Calculated properties

Within r2SCAN, Ca₅Cu₂Cd (I4/mcm) (r2SCAN structure) is found to have a product of bulk resistivity and electron mean free path for current along a, with constant mean free path of 19.3 ×10⁻¹⁶ Ω m², a product of bulk resistivity and electron mean free path for current along c, with constant mean free path of 25.8 ×10⁻¹⁶ Ω m² and a ρλ product (constant mean free path, from the direction-averaged conductivity) of 21.0 ×10⁻¹⁶ Ω m².

Within optB88-vdW//rev-vdW-DF2, cyclo[C(C)CHCHC(CC)CHCH]* → CHCHC(CC)CHCHCC* on Ru(0001) (remark: not checked against measurements) is found to have a reaction energy for separately adsorbed reactants and products of 0.67 eV.

A Cl interstitial (Clᵢ) in Rh (metallic rhodium) (Fm3̄m) (most stable site, Cl next to 6 Rh, Cl taken from HCl with release of H2) was studied in r2SCAN (remark: not checked against measurements; the small cell strains the interstitial, raising its energy), where its solution energy without ZPE correction equals 6.25 eV and its heat of solution with zero-point correction equals 6.27 eV.

Within r2SCAN+rVV10, EtSH adsorbed on bare Si(100), with buckled dimers (p(2×2)) (coverage 0.85 per nm², intact) (remark: this method missed its lab check; at best metastable, as a reacted form is lower in r2SCAN+rVV10) is found to have an adsorption energy, defined as E(adsorbate/surface) − E(surface) − E(free adsorbate) of -1.42 eV.

Al at the Σ11 (332)[1-10] symmetric tilt grain boundary in bcc Mo (substituting for Mo, 4.3 solute atoms per nm²) was studied in r2SCAN, where its smallest distance between an aluminum atom and any molybdenum atom equals 2.53 Å, its Bader charge of the Al solute equals 1.21 e and its normal expansion relative to the clean grain boundary equals -0.10 Å.

Si₂Cl₆ on the unhydroxylated, clean rutile TiO₂(110) slab (coverage 0.87 per nm², intact) was studied in r2SCAN+rVV10 (remark: at best metastable, as a reacted form is lower in r2SCAN+rVV10), where its shortest interfacial Cl-Ti bond, adsorbate Cl to substrate Ti equals 2.90 Å, its maximum adsorption-induced Si–Cl bond length change equals 0.022 Å and its largest Δd(Si-Si) on adsorption equals 0.001 Å.

Within scalar-relativistic Hartree-Fock, a two-atom system of uncharged N and K in free space (lowest electronic state found, relative to the separate atoms) (remark: not checked against measurements) is found to have a V(r = 1.4 Å) of 8.088 eV, a V(r = 1.5 Å) of 6.631 eV, a V(r = 1.6 Å) of 5.514 eV, a V(r = 1.8 Å) of 2.774 eV, a V(r = 2 Å) of 1.355 eV and a V(r = 2.2 Å) of 0.778 eV.

Within r2SCAN, an O atom (bonded to 1 In and 2 Ga; 3.91 Å from the defect) at an O vacancy holding two H (charge +2; as one H on metal and a hydroxyl; the missing O was bonded to 3 Zn; nearest metals Zn at 1.8 Å, Zn at 2.2 Å, Zn at 2.5 Å, Zn at 3.2 Å and In at 3.7 Å) in a-InGaZnO₄ cooled at a rate of 270 × 10¹² K/s (remark: not checked against measurements; a learned potential made the glass; without the cell's charged background, about 0.2 eV higher per unit of positive charge; with the core hole its sign may differ) is found to have a ΔEB(O 1s, initial state) with respect to the pristine-film O average of 0.60 eV and an O 1s binding energy shift without final-state effects, relative to the same atom in the absence of the defect of 0.03 eV.

RhZn₁₃ (C2/m) (r2SCAN structure, axes c < b < a) was studied in r2SCAN + SOC, where its average Fermi velocity equals 10.2 ×10⁵ m/s.

a two-atom system of uncharged Re and Bi in free space (lowest electronic state found, spin-unrestricted) was studied in scalar-relativistic PBE0 (remark: unlike r2SCAN's), where its 2M_S at R = 0.45 Å equals 2 and its 2M_S at R = 1.8 Å equals 2.

A substitutional Cu impurity at the Hf site (Cu_Hf) in ordered Hf₀.₅Zr₀.₅O₂ (Pc) (polar orthorhombic phase, Hf and Zr in alternate (001) planes, charge -1, spin 1, about C1 symmetry, nucleus: Hf with 7 O at 2.03 to 2.32 Å, 3.71 Å from the atom with the most spin) was studied in PBEsol on HSE06 geometries, where its ∫(ρ↑ − ρ↓) dV over the atom's Voronoi cell equals 0.002 electrons.

Within r2SCAN, polar orthorhombic ZrO₂ with Ce substituting for 6.25% of the cations ((111) film at +3% biaxial strain, one quasi-random Zr30Ce2O64 cell, uniform polarization reversal with oxygen crossing the cation planes, through Pbcm) (remark: the same calculation in r2SCAN+rVV10 missed its lab check; real films switch at far lower fields) is found to have a forward intrinsic coercive field (maximum-slope estimate from the switching path) of 15.2 MV/cm and an intrinsic coercive field from the maximum slope of the switching path, backward of 15.3 MV/cm.